Calculated properties

Crystal, Space group, Functional, Remark, Formation energy per atom [eV atom⁻¹]
Pb2TiReO6, Fm-3m, PBE, doubtful: it includes the strain energy of another functional's geometry, -1.75